First-principles data

We ran PBEsol on InScO3 (P-3m1, #164) ((2,2) superlattice) and found that its ΔE_f is -2.5 eV/atom.
When an ultrathin sheet of HgGeSe2 is calculated with PBEsol (remark: doubtful: it includes the strain energy of another functional's geometry), the ΔE_f is 0.0 eV/atom.
We ran rSCAN on HfZr3C4 (Cmmm) (remark: doubtful: it includes the strain energy of another functional's geometry) and found that its ΔE_f is -1.1 eV/atom.
We ran PBE+D3(BJ) on PdPtTe2S2 (Pm, #6) and found that its ΔE_f is -0.4 eV/atom.
When CoZrHfP (Pm, #6) ((1,1) superlattice) is calculated with MACE-MPA-0 (machine-learned potential), the ΔE_f is -0.9 eV/atom.
When SnAuLu (P63mc, #186) is calculated with PET-OMAD-S (machine-learned potential), the ΔE_f is -0.8 eV/atom.
We ran rev-vdW-DF2 on MgScAu6 (P-3m1) (2 + 2 superlattice) (remark: doubtful: it includes the strain energy of another functional's geometry) and found that its ΔE_f is -0.5 eV/atom.
We ran PBEsol on NbHfSi2C4 (P3m1, #156) ((2,2) superlattice) and found that its ΔE_f is 0.1 eV/atom.
When SnZrHfSiO8 (Pmm2, #25) ((2,2) superlattice) is calculated with revTPSS (remark: doubtful: it includes the strain energy of another functional's geometry), the ΔE_f is -2.7 eV/atom.
When RuMo2TiCN (Pmm2, #25) ((2,2) superlattice) is calculated with PET-OMAD-S (machine-learned potential), the ΔE_f is -0.4 eV/atom.
We ran LDA on an ultrathin sheet of GaTlSeTe (remark: doubtful: it includes the strain energy of another functional's geometry) and found that its ΔE_f is -0.1 eV/atom.
When AlIn2Sb3 (P3m1, #156) is calculated with PET-OMat-S (machine-learned potential), the ΔE_f is -0.1 eV/atom.